Relaxed structures from a DFT study of Ga on Al's site at the perfect basal screw dislocation in AlN (P63mc)

They can include metastable forms and reference structures, such as a clean host or a free molecule. Learned potentials proposed many of the starting structures, and made any amorphous part.

The defect in the perfect supercell (Al287GaN288, charge +2), relaxed in r2SCAN:
576
Lattice="16.144 -14.9349 0 16.144 14.9349 0 0 0 12.4276" pbc="T T T"
N 17.938 -12.993 0
Al 14.351 -12.463 0
N 14.351 -10.561 0
N 19.735 -10.553 0
Al 12.556 -9.974 0
Al 17.938 -9.974 0
N 12.556 -8.073 0
N 17.938 -8.071 0
N 23.319 -8.073 0
Al 8.969 -7.486 0
Al 14.349 -7.484 0
Al 19.732 -7.485 0
N 8.97 -5.584 0
N 14.35 -5.582 0
N 19.732 -5.583 0
N 25.113 -5.584 0
Al 7.176 -4.998 0
Al 12.556 -4.996 0
Al 17.938 -4.996 0
Al 23.319 -4.996 0
N 7.176 -3.096 0
N 12.557 -3.094 0
N 17.938 -3.094 0
N 23.319 -3.094 0
N 28.699 -3.096 0
Al 3.592 -2.519 0
Al 8.97 -2.508 0
Al 14.35 -2.507 0
Al 19.732 -2.507 0
Al 25.113 -2.507 0
N 3.632 -0.623 0
N 8.971 -0.606 0
N 14.351 -0.605 0
N 19.731 -0.605 0
N 25.112 -0.606 0
N 30.494 -0.607 0
Ga 1.794 -0.011 -0.001
Al 7.177 -0.019 0
Al 12.557 -0.018 0
Al 17.938 -0.018 0
Al 23.319 -0.018 0
Al 28.699 -0.019 0
N 7.176 1.883 0
N 12.557 1.884 0
N 17.938 1.884 0
N 23.319 1.884 0
N 28.701 1.883 0
Al 3.597 2.483 0
Al 8.97 2.471 0
Al 14.35 2.471 0
Al 19.732 2.471 0
Al 25.113 2.471 0
N 8.969 4.372 0
N 14.35 4.373 0
N 19.732 4.373 0
N 25.113 4.372 0
Al 7.175 4.961 0
Al 12.556 4.959 0
Al 17.938 4.96 0
Al 23.319 4.96 0
N 12.556 6.861 0
N 17.938 6.861 0
N 23.32 6.861 0
Al 8.969 7.449 0
Al 14.349 7.447 0
Al 19.732 7.448 0
N 14.349 9.348 0
N 19.732 9.35 0
Al 12.555 9.938 0
Al 17.938 9.936 0
N 17.938 11.839 0
Al 14.35 12.425 0
N 15.247 -13.051 1.554
Al 17.036 -12.451 1.561
N 11.66 -10.562 1.553
N 17.039 -10.553 1.557
Al 15.245 -9.971 1.554
Al 20.63 -9.971 1.555
N 9.866 -8.073 1.554
N 15.246 -8.07 1.554
N 20.629 -8.07 1.555
Al 11.659 -7.485 1.554
Al 17.041 -7.485 1.554
Al 22.423 -7.484 1.554
N 6.28 -5.586 1.554
N 11.66 -5.584 1.554
N 17.041 -5.583 1.554
N 22.422 -5.583 1.554
Al 9.866 -4.997 1.554
Al 15.247 -4.996 1.554
Al 20.629 -4.996 1.554
Al 26.009 -4.997 1.554
N 4.487 -3.101 1.556
N 9.866 -3.095 1.554
N 15.247 -3.094 1.554
N 20.628 -3.094 1.554
N 26.009 -3.095 1.554
Al 6.28 -2.509 1.554
Al 11.66 -2.507 1.554
Al 17.041 -2.507 1.554
Al 22.422 -2.507 1.554
Al 27.803 -2.508 1.554
N 0.875 -0.623 1.591
N 6.285 -0.607 1.556
N 11.661 -0.606 1.554
N 17.041 -0.605 1.554
N 22.422 -0.605 1.554
N 27.802 -0.606 1.554
Al 4.494 -0.018 1.559
Al 9.867 -0.018 1.554
Al 15.247 -0.018 1.554
Al 20.628 -0.018 1.554
Al 26.009 -0.018 1.554
Al 31.382 -0.018 1.558
N 4.485 1.884 1.553
N 9.866 1.883 1.554
N 15.247 1.884 1.554
N 20.628 1.884 1.554
N 26.01 1.883 1.554
Al 6.28 2.471 1.554
Al 11.66 2.471 1.554
Al 17.041 2.471 1.554
Al 22.422 2.471 1.554
Al 27.803 2.471 1.554
N 6.279 4.373 1.554
N 11.659 4.372 1.554
N 17.041 4.373 1.553
N 22.422 4.372 1.553
Al 9.866 4.96 1.554
Al 15.247 4.96 1.554
Al 20.629 4.96 1.554
Al 26.01 4.96 1.554
N 9.866 6.861 1.554
N 15.247 6.861 1.554
N 20.629 6.861 1.554
Al 11.659 7.449 1.554
Al 17.041 7.448 1.554
Al 22.423 7.448 1.554
N 17.041 9.35 1.554
N 11.659 9.35 1.554
Al 15.245 9.934 1.554
Al 20.63 9.934 1.555
N 15.244 11.834 1.554
Al 17.038 12.415 1.557
N 17.937 -13.051 3.107
Al 14.349 -12.464 3.108
N 14.35 -10.562 3.107
N 19.731 -10.561 3.107
Al 12.556 -9.975 3.107
Al 17.938 -9.971 3.109
N 12.556 -8.073 3.107
N 17.938 -8.07 3.108
N 23.319 -8.073 3.107
Al 8.969 -7.486 3.107
Al 14.35 -7.484 3.108
Al 19.732 -7.483 3.108
N 8.97 -5.585 3.107
N 14.35 -5.583 3.107
N 19.732 -5.582 3.107
N 25.113 -5.584 3.107
Al 7.176 -4.998 3.107
Al 12.556 -4.996 3.107
Al 17.938 -4.995 3.107
Al 23.319 -4.996 3.107
N 7.177 -3.096 3.108
N 12.557 -3.094 3.107
N 17.938 -3.094 3.107
N 23.319 -3.094 3.107
N 28.699 -3.096 3.108
Al 3.588 -2.51 3.107
Al 8.97 -2.508 3.107
Al 14.35 -2.507 3.107
Al 19.732 -2.507 3.107
Al 25.113 -2.507 3.107
N 3.588 -0.607 3.107
N 8.972 -0.606 3.108
N 14.351 -0.605 3.107
N 19.731 -0.605 3.107
N 25.112 -0.606 3.107
N 30.488 -0.607 3.11
Al 1.795 -0.018 3.116
Al 7.179 -0.019 3.109
Al 12.557 -0.018 3.107
Al 17.938 -0.018 3.107
Al 23.319 -0.018 3.107
Al 28.697 -0.019 3.109
N 7.176 1.883 3.108
N 12.557 1.883 3.107
N 17.938 1.884 3.107
N 23.319 1.883 3.107
N 28.7 1.883 3.107
Al 3.588 2.472 3.107
Al 8.97 2.471 3.107
Al 14.35 2.471 3.107
Al 19.732 2.471 3.107
Al 25.113 2.471 3.107
N 8.969 4.372 3.107
N 14.35 4.372 3.107
N 19.732 4.372 3.107
N 25.113 4.372 3.107
Al 7.176 4.96 3.107
Al 12.556 4.96 3.107
Al 17.938 4.96 3.107
Al 23.319 4.96 3.107
N 12.556 6.861 3.107
N 17.938 6.861 3.107
N 23.32 6.861 3.107
Al 8.969 7.449 3.107
Al 14.35 7.448 3.108
Al 19.732 7.447 3.108
N 14.349 9.349 3.108
N 19.732 9.348 3.108
Al 12.556 9.937 3.107
Al 17.939 9.934 3.108
N 17.939 11.834 3.11
Al 14.348 12.426 3.108
N 15.247 -13.052 4.66
Al 17.041 -12.464 4.661
N 11.659 -10.562 4.66
N 17.041 -10.562 4.661
Al 15.247 -9.974 4.66
Al 20.629 -9.974 4.661
N 9.866 -8.073 4.66
N 15.247 -8.072 4.66
N 20.629 -8.073 4.661
Al 11.659 -7.486 4.661
Al 17.041 -7.484 4.661
Al 22.422 -7.485 4.661
N 6.279 -5.585 4.66
N 11.66 -5.584 4.66
N 17.041 -5.582 4.661
N 22.422 -5.584 4.66
Al 9.866 -4.997 4.66
Al 15.247 -4.995 4.661
Al 20.629 -4.995 4.661
Al 26.009 -4.997 4.661
N 4.485 -3.096 4.661
N 9.867 -3.095 4.661
N 15.247 -3.094 4.66
N 20.628 -3.094 4.661
N 26.009 -3.095 4.661
Al 6.279 -2.508 4.66
Al 11.66 -2.507 4.661
Al 17.041 -2.506 4.661
Al 22.422 -2.507 4.661
Al 27.802 -2.508 4.661
N 0.896 -0.608 4.665
N 6.279 -0.607 4.66
N 11.661 -0.606 4.661
N 17.041 -0.605 4.66
N 22.422 -0.605 4.66
N 27.801 -0.606 4.661
Al 4.486 -0.019 4.661
Al 9.867 -0.018 4.661
Al 15.247 -0.018 4.66
Al 20.628 -0.018 4.66
Al 26.008 -0.018 4.661
Al 31.39 -0.02 4.661
N 4.484 1.883 4.66
N 9.866 1.883 4.661
N 15.247 1.884 4.66
N 20.628 1.884 4.66
N 26.009 1.883 4.661
Al 6.278 2.471 4.66
Al 11.66 2.471 4.661
Al 17.041 2.471 4.66
Al 22.422 2.471 4.66
Al 27.803 2.471 4.661
N 6.278 4.372 4.66
N 11.66 4.372 4.66
N 17.041 4.372 4.66
N 22.422 4.372 4.66
Al 9.866 4.96 4.661
Al 15.247 4.959 4.661
Al 20.629 4.959 4.661
Al 26.009 4.96 4.66
N 9.866 6.861 4.661
N 15.247 6.861 4.661
N 20.629 6.86 4.661
Al 11.659 7.449 4.661
Al 17.041 7.447 4.661
Al 22.422 7.448 4.66
N 17.04 9.348 4.661
N 11.659 9.35 4.661
Al 15.247 9.937 4.661
Al 20.629 9.937 4.661
N 15.247 11.838 4.66
Al 17.041 12.425 4.661
N 17.938 -13.052 6.214
Al 14.35 -12.465 6.214
N 14.35 -10.562 6.214
N 19.732 -10.562 6.214
Al 12.556 -9.975 6.214
Al 17.938 -9.974 6.214
N 12.557 -8.073 6.214
N 17.938 -8.072 6.214
N 23.319 -8.073 6.214
Al 8.969 -7.486 6.214
Al 14.35 -7.485 6.214
Al 19.732 -7.485 6.214
N 8.969 -5.585 6.214
N 14.35 -5.584 6.214
N 19.732 -5.583 6.214
N 25.112 -5.584 6.214
Al 7.176 -4.997 6.214
Al 12.556 -4.996 6.214
Al 17.938 -4.995 6.214
Al 23.319 -4.996 6.214
N 7.176 -3.096 6.214
N 12.557 -3.095 6.214
N 17.938 -3.094 6.214
N 23.319 -3.095 6.214
N 28.7 -3.096 6.214
Al 3.588 -2.509 6.214
Al 8.97 -2.508 6.214
Al 14.35 -2.507 6.214
Al 19.732 -2.506 6.214
Al 25.112 -2.507 6.214
N 3.588 -0.607 6.214
N 8.97 -0.606 6.214
N 14.351 -0.605 6.214
N 19.731 -0.605 6.214
N 25.111 -0.606 6.214
N 30.492 -0.607 6.214
Al 1.794 -0.019 6.214
Al 7.176 -0.019 6.214
Al 12.557 -0.018 6.214
Al 17.938 -0.018 6.214
Al 23.318 -0.018 6.214
Al 28.699 -0.019 6.214
N 7.175 1.883 6.214
N 12.557 1.883 6.214
N 17.938 1.884 6.214
N 23.319 1.883 6.214
N 28.7 1.883 6.214
Al 3.588 2.471 6.214
Al 8.969 2.471 6.214
Al 14.35 2.471 6.214
Al 19.732 2.471 6.214
Al 25.112 2.471 6.214
N 8.969 4.372 6.214
N 14.35 4.372 6.214
N 19.732 4.372 6.214
N 25.113 4.372 6.214
Al 7.175 4.96 6.214
Al 12.556 4.96 6.214
Al 17.938 4.959 6.214
Al 23.319 4.96 6.214
N 12.556 6.861 6.214
N 17.938 6.86 6.214
N 23.319 6.861 6.214
Al 8.969 7.449 6.214
Al 14.35 7.449 6.214
Al 19.732 7.448 6.214
N 14.35 9.35 6.214
N 19.732 9.349 6.214
Al 12.556 9.938 6.214
Al 17.938 9.936 6.214
N 17.938 11.837 6.214
Al 14.349 12.427 6.214
N 15.247 -13.052 7.767
Al 17.04 -12.464 7.766
N 11.659 -10.562 7.767
N 17.041 -10.562 7.767
Al 15.247 -9.974 7.767
Al 20.629 -9.974 7.767
N 9.866 -8.073 7.767
N 15.247 -8.072 7.767
N 20.629 -8.072 7.767
Al 11.659 -7.486 7.767
Al 17.041 -7.484 7.767
Al 22.422 -7.485 7.767
N 6.279 -5.585 7.767
N 11.66 -5.584 7.767
N 17.041 -5.582 7.767
N 22.422 -5.584 7.767
Al 9.866 -4.997 7.767
Al 15.247 -4.995 7.767
Al 20.629 -4.995 7.767
Al 26.009 -4.997 7.767
N 4.485 -3.096 7.767
N 9.867 -3.095 7.767
N 15.247 -3.094 7.767
N 20.628 -3.094 7.767
N 26.009 -3.095 7.767
Al 6.279 -2.508 7.767
Al 11.66 -2.507 7.767
Al 17.041 -2.506 7.767
Al 22.422 -2.507 7.768
Al 27.802 -2.508 7.767
N 0.896 -0.608 7.763
N 6.279 -0.607 7.767
N 11.661 -0.606 7.767
N 17.041 -0.605 7.767
N 22.422 -0.605 7.768
N 27.801 -0.606 7.766
Al 4.486 -0.019 7.766
Al 9.867 -0.018 7.767
Al 15.247 -0.018 7.767
Al 20.628 -0.018 7.767
Al 26.008 -0.018 7.767
Al 31.39 -0.02 7.766
N 4.484 1.883 7.768
N 9.866 1.883 7.767
N 15.247 1.884 7.768
N 20.628 1.884 7.768
N 26.009 1.883 7.767
Al 6.279 2.471 7.767
Al 11.66 2.471 7.767
Al 17.041 2.471 7.767
Al 22.422 2.471 7.768
Al 27.803 2.471 7.767
N 6.278 4.372 7.767
N 11.66 4.372 7.767
N 17.041 4.372 7.767
N 22.422 4.372 7.767
Al 9.866 4.96 7.767
Al 15.247 4.959 7.767
Al 20.629 4.959 7.767
Al 26.01 4.96 7.767
N 9.866 6.861 7.768
N 15.247 6.861 7.767
N 20.629 6.86 7.767
Al 11.659 7.449 7.767
Al 17.041 7.447 7.767
Al 22.422 7.448 7.767
N 17.04 9.348 7.766
N 11.659 9.35 7.767
Al 15.247 9.937 7.767
Al 20.629 9.937 7.767
N 15.247 11.838 7.767
Al 17.041 12.425 7.766
N 17.937 -13.051 9.321
Al 14.349 -12.464 9.32
N 14.35 -10.562 9.32
N 19.731 -10.561 9.321
Al 12.556 -9.975 9.32
Al 17.938 -9.971 9.319
N 12.556 -8.073 9.321
N 17.938 -8.07 9.32
N 23.319 -8.073 9.321
Al 8.969 -7.486 9.321
Al 14.35 -7.484 9.32
Al 19.732 -7.483 9.32
N 8.97 -5.585 9.32
N 14.35 -5.583 9.32
N 19.732 -5.582 9.321
N 25.113 -5.584 9.321
Al 7.176 -4.998 9.32
Al 12.556 -4.996 9.321
Al 17.938 -4.995 9.321
Al 23.319 -4.996 9.321
N 7.177 -3.096 9.32
N 12.557 -3.094 9.321
N 17.938 -3.094 9.321
N 23.319 -3.094 9.321
N 28.699 -3.096 9.321
Al 3.588 -2.51 9.32
Al 8.97 -2.508 9.32
Al 14.35 -2.507 9.321
Al 19.732 -2.507 9.321
Al 25.113 -2.507 9.321
N 3.588 -0.607 9.321
N 8.972 -0.606 9.32
N 14.351 -0.605 9.321
N 19.731 -0.605 9.321
N 25.112 -0.606 9.321
N 30.488 -0.607 9.317
Al 1.795 -0.018 9.311
Al 7.179 -0.019 9.319
Al 12.557 -0.018 9.321
Al 17.938 -0.018 9.321
Al 23.319 -0.018 9.321
Al 28.697 -0.019 9.319
N 7.176 1.883 9.32
N 12.557 1.883 9.321
N 17.938 1.884 9.321
N 23.319 1.884 9.321
N 28.7 1.883 9.321
Al 3.588 2.472 9.321
Al 8.97 2.471 9.32
Al 14.35 2.471 9.321
Al 19.732 2.471 9.321
Al 25.113 2.471 9.321
N 8.969 4.372 9.321
N 14.35 4.372 9.321
N 19.732 4.372 9.321
N 25.113 4.372 9.321
Al 7.176 4.96 9.32
Al 12.556 4.96 9.321
Al 17.938 4.96 9.321
Al 23.319 4.96 9.321
N 12.556 6.861 9.321
N 17.938 6.861 9.321
N 23.32 6.861 9.321
Al 8.969 7.449 9.321
Al 14.35 7.448 9.32
Al 19.732 7.447 9.32
N 14.349 9.349 9.32
N 19.732 9.348 9.32
Al 12.556 9.937 9.32
Al 17.938 9.934 9.319
N 17.939 11.834 9.318
Al 14.348 12.426 9.32
N 0.874 -0.624 10.836
N 15.247 -13.051 10.874
Al 17.036 -12.451 10.867
N 11.66 -10.562 10.874
N 17.039 -10.553 10.871
Al 15.245 -9.971 10.873
Al 20.63 -9.971 10.873
N 9.866 -8.073 10.874
N 15.246 -8.07 10.874
N 20.629 -8.07 10.873
Al 11.659 -7.485 10.874
Al 17.041 -7.485 10.874
Al 22.423 -7.484 10.874
N 6.28 -5.586 10.874
N 11.66 -5.584 10.874
N 17.041 -5.583 10.874
N 22.422 -5.583 10.874
Al 9.866 -4.997 10.874
Al 15.247 -4.996 10.874
Al 20.629 -4.996 10.874
Al 26.009 -4.997 10.874
N 4.487 -3.101 10.872
N 9.866 -3.095 10.874
N 15.247 -3.094 10.874
N 20.628 -3.094 10.874
N 26.009 -3.095 10.874
Al 6.28 -2.509 10.873
Al 11.66 -2.507 10.874
Al 17.041 -2.507 10.874
Al 22.422 -2.507 10.874
Al 27.803 -2.508 10.874
N 6.285 -0.607 10.871
N 11.661 -0.606 10.874
N 17.041 -0.605 10.874
N 22.422 -0.605 10.874
N 27.802 -0.606 10.874
Al 4.494 -0.018 10.868
Al 9.867 -0.018 10.874
Al 15.247 -0.018 10.874
Al 20.628 -0.018 10.874
Al 26.009 -0.018 10.874
Al 31.382 -0.018 10.869
N 4.485 1.884 10.875
N 9.866 1.883 10.874
N 15.247 1.884 10.874
N 20.628 1.884 10.874
N 26.01 1.883 10.874
Al 6.28 2.471 10.874
Al 11.66 2.471 10.874
Al 17.041 2.471 10.874
Al 22.422 2.471 10.874
Al 27.803 2.471 10.874
N 6.279 4.373 10.874
N 11.659 4.372 10.874
N 17.041 4.373 10.874
N 22.422 4.373 10.874
Al 9.866 4.96 10.874
Al 15.247 4.96 10.874
Al 20.629 4.96 10.874
Al 26.01 4.96 10.874
N 9.866 6.861 10.874
N 15.247 6.861 10.874
N 20.629 6.861 10.874
Al 11.659 7.449 10.874
Al 17.041 7.448 10.874
Al 22.423 7.448 10.874
N 17.041 9.35 10.874
N 11.659 9.35 10.874
Al 15.245 9.934 10.874
Al 20.63 9.934 10.873
N 15.243 11.834 10.874
Al 17.038 12.415 10.87
